DFT results

triclinic H3CdSI3 in P1, #1, free-standing 2D crystal, 2 ML by LDA (remark: doubtful) => ionization potential 5.35 eV